HfO2 in Pca21, W on Hf's site, charge -3, spin 1/2, about C1 symmetry; PBEsol on HSE06 geometries (remark: the electron may be partly the host's own); total spin population on the Hf atoms 0.04 electrons; total spin population on the O atoms 0.22 electrons; total spin population on the W atoms 0.74 electrons
HfZrO4 in Pc, La on Hf's site next to Sc on Hf's site, polar orthorhombic phase, Hf and Zr in alternate (001) planes, charge -1, spin 1/2, about C1 symmetry; r2SCAN on HSE06 geometries (remark: this charge is never the stable one); total spin population on the Hf atoms -0.01 electrons; total spin population on the La atoms 0.03 electrons; total spin population on the O atoms 0.99 electrons; total spin population on the Sc atoms -0.01 electrons; total spin population on the Zr atoms -0.01 electrons